Calculated properties

Calculations on one impact of a neutral 75 eV Ar atom on bare Ru(0001) (incident along the normal, on a line that passes 0.77 Å from Ru at the top and 1.30 Å from Ru 2.0 Å below the top, slab at 0 K) with r2SCAN molecular dynamics (remark: one trajectory, not a mean) yield a residual kinetic energy of the retained atoms when the run ends at 573 fs of 8.80 eV, a change in potential energy ΔU at the end of the trajectory, t = 573 fs of 19.19 eV and an energy extracted by the damping forces emulating the rest of the solid over the whole 573 fs run of 31.66 eV. With r2SCAN molecular dynamics, we obtain for one impact of a neutral 35 eV Ar atom on rearranged amorphous Si3N4 with F and NH (incident along the normal, aimed at a point 0.1 Å from the highest Si atom, on a line that passes 0.69 Å from F 0.6 Å above the top and 0.10 Å from Si 0.8 Å below the top, slab at 0 K) (remark: the total energy wasn't well conserved; one trajectory, not a mean; a learned potential made the glass) a residual kinetic energy of the retained atoms when the run ends at 548 fs of 6.65 eV, a change in potential energy ΔU at the end of the trajectory, t = 548 fs of 7.02 eV and an energy extracted by the damping forces emulating the rest of the solid over the whole 548 fs run of 18.57 eV. Calculations on one impact of a neutral 50 eV Ar atom on Mo(110), with half a layer of O in threefold hollows (2×1) (incident along the normal, aimed at a point 0.1 Å from the middle of the widest gap between the top atoms, on a line that passes 1.57 Å from Mo 0.1 Å below the top and 1.60 Å from Mo 0.1 Å below the top, slab at 0 K) with r2SCAN molecular dynamics (remark: one trajectory, not a mean) yield a residual kinetic energy of the retained atoms when the run ends at 420 fs of 11.15 eV, a change in potential energy ΔU at the end of the trajectory, t = 420 fs of 15.21 eV and an energy extracted by the damping forces emulating the rest of the solid over the whole 420 fs run of 16.65 eV.